[DFT (r2SCAN)] FePd6 in C2/m: V/N = 15 A^3/atom
[DFT (r2SCAN)] cubic ScTiNiCu in No. 216: V/N = 15 A^3/atom